Computed values

KLuO2 (R-3m), neutral Lu-on-K antisite, 28-atom cell / DFT-PBEsol (remark: doubtful) / total magnetic moment per cell 0.148 μB / maximum local spin moment 0.032 μB
trigonal PdCo2NiGe2 (P3m1, no. 156), Mn-on-Ni substitution, substituted fraction x = 1/6 / hybrid DFT (HSE06) (remark: doubtful) / total magnetic moment per cell 23.12 μB
tetragonal SrMg6Al2 (P4/mmm, no. 123), neutral Mg vacancy (site 1 of 3), 72-atom cell, μi = μi(pure element) / DFT-PBEsol / formation enthalpy 1.0 eV
orthorhombic Ba2InGaO5 (Ima2, no. 46), Cd-on-Ga substitution, substituted fraction x = 1/4 / optB86b-vdW (remark: doubtful: the moment doesn't fit the electron count, so bands are partly filled on this k-mesh) / total magnetic moment per cell 0.756 μB / maximum local spin moment 0.116 μB
cubic Pt3In8Ga (Pm-3m, no. 221), neutral Pt vacancy, 24-atom cell, μi = μi(pure element) / optB88-vdW (remark: doubtful: it includes the strain energy of another functional's geometry) / formation enthalpy 1.6 eV
trigonal ScInN2 (P3m1, no. 156) / DFT (r2SCAN) / orientationally averaged effective hole mass (harmonic average) 0.557 mₑ
orthorhombic TaPt2 (Cmcm, no. 63) / DFT-PBEsol / N(E) within ~0.2 eV of EF 0.440 states/eV per atom
orthorhombic V3O7 (Pmmn, no. 59), neutral vanadium vacancy (8-fold site), 40-atom supercell / rVV10 / total magnetic moment per cell 1 μB / maximum local spin moment 0.709 μB
SrGaSi (I41md), neutral C interstitial, 30-atom cell / vdW-DF2 / N(E) within ~0.4 eV of EF 0.393 states/eV per atom
tetragonal Ti4Nb3WCu4 (I4mm, no. 107) / DFT-PBEsol / bulk modulus B0 163 GPa
CaMg5Cu2 (Immm), (010) surface, 12.3 Å film / r2SCAN-L (remark: doubtful) / N(E) within ~0.2 eV of EF 0.607 states/eV per atom
monoclinic Ni3PdAu3In2 (Cm, no. 8) / DFT-PBEsol / bulk modulus B0 166 GPa